When cyclo-CH(O)CH2CHCHCHCH_ads at the Ru(10-15) surface is calculated with rev-vdW-DF2, the nearest-neighbour O_ads–Ru_surf distance is 2.08 Å, the nearest-neighbour C_ads–Ru_surf distance is 2.16 Å, the intra-adsorbate O–C bond length is 1.49 Å and the longest C-C bond length in the adsorbate is 1.52 Å.